Calculated properties

compound	space group	system	theory	remark	result
bare Mo(110) surface	-	C atom (bonded to 3 H and N; one of 6 alike) of intact adsorbed HfCp(NMe2)3, surface coverage 0.89 nm⁻²	PBEsol ΔSCF on r2SCAN+rVV10 geometries	not checked against measurements	core-level C 1s binding-energy shift (relative to C bonded to 3 H and N in gaseous HfCp(NMe2)3, after adding the adsorbate-free surface's work function) -0.30 eV
4H-SiC	-	P_Si-C_i complex, 4H polytype, charge -1, on the Si site with 4 C at 1.89 to 1.90 Å, atom: C with 1 C at 1.46 Å, 1 P at 1.62 Å and 2 Si at 1.93 to 2.08 Å, part of the defect	PBEsol ΔSCF on r2SCAN geometries	such values missed their lab check	core-level C 1s binding-energy shift (relative to the mean over C's sites in the perfect crystal) -1.39 eV
amorphous SiO2 with 4.1 OH per nm²	-	C atom (in C3H8HfN; bonded to 3 H and C) of the adsorbed product of the step O-H* + (O)2Hf(NEtMe)2* → (O)3Hf(NEtMe)* + HNEtMe (earlier: Hf(NEtMe)4 binds at O-H and loses NEtMe as HNEtMe, then the grafted group loses NEtMe as HNEtMe to another O-H), coverage 0.69 per nm²	PBEsol ΔSCF on r2SCAN+rVV10 geometries	not checked against measurements; one small patch, and a learned potential made the glass; the surface is metastable, as it has a lower form; the product may have lower forms	core-level C 1s binding-energy shift (relative to C bonded to 3 H and C in gaseous Hf(NEtMe)4) 0.33 eV
Si(100)-(2×1) with two F atoms per dimer, one at each end	-	C atom (in C4H10Ga; bonded to 2 H, C and Ga; one of 2 alike) of reacted GaEt3 (split into C4H10FGa (with F from the slab, with no bond to the surface) and C2H5 (on Si)), surface coverage 0.85 nm⁻²	PBEsol ΔSCF on r2SCAN+rVV10 geometries	not checked against measurements; other products may be lower	core-level C 1s binding-energy shift (relative to C bonded to 2 H, C and Ga in gaseous GaEt3) 0.17 eV
p(2×2)-O/Ir(111) (0.25 ML, fcc hollow)	-	C atom (in CF; bonded to F, and to O and Ir of the surface) of reacted CF2 (split into CF (on Ir and O) and F (on Ir)), surface coverage 0.98 nm⁻²	r2SCAN ΔSCF on r2SCAN+rVV10 geometries	not checked against measurements; other products may be lower	core-level C 1s binding-energy shift (relative to C bonded to 2 F in gaseous CF2, after adding the adsorbate-free surface's work function) -5.28 eV; initial-state part of the C 1s shift (relative to C bonded to 2 F in gaseous CF2, after adding the adsorbate-free surface's work function) -0.01 eV; final-state (screening) part of the C 1s shift (relative to C bonded to 2 F in gaseous CF2, after adding the adsorbate-free surface's work function) -5.27 eV
hydroxylated m-HfO2(-111) slab with 2.3 singly coordinated and 2.3 bridge-bonded OH groups per nm² of surface	-	C atom (in C5H7O2; bonded to O and 2 C; one of 2 alike) of reacted acetylacetone (enol) (split into C5H7O2 (on Hf) and H (on O)), surface coverage 0.76 nm⁻²	r2SCAN ΔSCF on r2SCAN+rVV10 geometries	not checked against measurements; other products may be lower; less sure, as electrons probably drifted into a level that the hole pulls down	core-level C 1s binding-energy shift (relative to C bonded to O and 2 C in gaseous Hacac, 1.31, 1.38 and 1.49 Å from its heavy neighbours) -0.62 eV; final-state (screening) part of the C 1s shift (relative to C bonded to O and 2 C in gaseous Hacac, 1.31, 1.38 and 1.49 Å from its heavy neighbours) -1.35 eV
bare Ru(0001) surface	-	C atom (bonded to 3 H and Si; one of 2 alike) of intact adsorbed SiMe2(NMe2)2, surface coverage 0.99 nm⁻²	RPBE ΔSCF on r2SCAN+rVV10 geometries	not checked against measurements; the hole is probably overscreened in this small cell	core-level C 1s binding-energy shift (relative to C bonded to 3 H and Si in gaseous SiMe2(NMe2)2, after adding the adsorbate-free surface's work function) -0.20 eV
clean AlN(10-10) slab	-	C atom (in CH3In; bonded to 3 H and In) of reacted InMe3 (split into CH3In (on N) and 2 × CH3 (on Al)), surface coverage 1.08 nm⁻²	PBEsol ΔSCF on r2SCAN+rVV10 geometries	not checked against measurements; other products may be lower	core-level C 1s binding-energy shift (relative to C bonded to 3 H and In in gaseous InMe3) 0.10 eV
C	Fd-3m	W_C center, charge +2, atom: C with 4 C at 1.52 to 1.63 Å and 1 W at 2.18 Å, 2.2 Å from the defect	PBEsol ΔSCF on r2SCAN geometries	such values missed their lab check	core-level C 1s binding-energy shift (relative to the perfect crystal) 2.47 eV
clean NiAl(110) slab	-	C atom (in CO; bonded to O, and to Ni of the surface) of reacted Mo(CO)6 (split into C5MoO5 (on Al and Ni) and CO (on Ni)), surface coverage 1.08 nm⁻²	RPBE ΔSCF on r2SCAN+rVV10 geometries	not checked against measurements; other products may be lower	core-level C 1s binding-energy shift (relative to C bonded to O and Mo in gaseous hexacarbonylmolybdenum, after adding the adsorbate-free surface's work function) -2.48 eV
SiO2/4H-SiC (polar faces, model 3)	-	C atom (bonded to 4 Si at 1.88 to 2.02 Å; 2.0 Å from the defect's centre; 1.2 Å into the 4H-SiC from the interface at the Si face (0001) of 4H-SiC) at a Si dangling bond (backed by three C) (charge -1; 0.4 Å into the 4H-SiC from the interface at the Si face (0001) of 4H-SiC) in a stack	r2SCAN ΔSCF on HSE06 geometries	atoms' shifts narrowly missed their lab check; one small model of the interface	core-level C 1s binding-energy shift (relative to the same atom without the defect) -0.97 eV
hydroxyl-terminated α-Al2O3(0001) at a bridging OH coverage of 15.3 nm⁻²	-	C atom (in a molecule with no bond to the surface; bonded to H and 2 C) of intact adsorbed acetylacetone (enol), surface coverage 0.73 nm⁻²	r2SCAN ΔSCF on r2SCAN+rVV10 geometries	not checked against measurements	core-level C 1s binding-energy shift (relative to C bonded to H and 2 C in gaseous Hacac) -0.80 eV; initial-state part of the C 1s shift (relative to C bonded to H and 2 C in gaseous Hacac) 0.06 eV; final-state (screening) part of the C 1s shift (relative to C bonded to H and 2 C in gaseous Hacac) -0.86 eV
OH-terminated amorphous InGaZnO4 (6.9 OH nm⁻²)	-	C atom (bonded to 3 H and O) of intact adsorbed MeOH, surface coverage 0.86 nm⁻²	r2SCAN ΔSCF on r2SCAN+rVV10 geometries	not checked against measurements; one small patch, and a learned potential made the glass; the surface is metastable, as it has a lower form; at best metastable, as a reacted form is lower	core-level C 1s binding-energy shift (relative to C bonded to 3 H and O in gaseous MeOH) -0.76 eV; initial-state part of the C 1s shift (relative to C bonded to 3 H and O in gaseous MeOH) 0.73 eV; final-state (screening) part of the C 1s shift (relative to C bonded to 3 H and O in gaseous MeOH) -1.49 eV
clean (-111)-oriented monoclinic ZrO2 surface	-	C atom (bonded to O and 2 C) of intact adsorbed acetylacetone (enol), surface coverage 0.75 nm⁻²	r2SCAN ΔSCF on r2SCAN+rVV10 geometries	not checked against measurements; at best metastable, as a reacted form is lower	core-level C 1s binding-energy shift (relative to C bonded to O and 2 C in gaseous Hacac, 1.25, 1.43 and 1.50 Å from its heavy neighbours) -1.77 eV; initial-state part of the C 1s shift (relative to C bonded to O and 2 C in gaseous Hacac, 1.25, 1.43 and 1.50 Å from its heavy neighbours) -0.33 eV; final-state (screening) part of the C 1s shift (relative to C bonded to O and 2 C in gaseous Hacac, 1.25, 1.43 and 1.50 Å from its heavy neighbours) -1.44 eV
clean MgO(100) slab	-	C atom (in C5H7O2; bonded to H and 2 C) of reacted acetylacetone (enol) (split into C5H7O2 (on Mg) and H (on O)), surface coverage 0.71 nm⁻²	r2SCAN ΔSCF on r2SCAN+rVV10 geometries	not checked against measurements; other products may be lower	core-level C 1s binding-energy shift (relative to C bonded to H and 2 C in gaseous Hacac) -1.78 eV; initial-state part of the C 1s shift (relative to C bonded to H and 2 C in gaseous Hacac) -0.82 eV; final-state (screening) part of the C 1s shift (relative to C bonded to H and 2 C in gaseous Hacac) -0.96 eV
clean C54-TiSi2(001)	-	C atom (bonded to O and 2 C) of intact adsorbed hexafluoroacetylacetone (enol), surface coverage 0.64 nm⁻²	PBEsol ΔSCF on r2SCAN+rVV10 geometries	not checked against measurements; the thin slab distorts; the surface is metastable, as it has a lower form	core-level C 1s binding-energy shift (relative to C bonded to O and 2 C in gaseous Hhfac, 1.23, 1.43 and 1.54 Å from its heavy neighbours, after adding the adsorbate-free surface's work function) -4.15 eV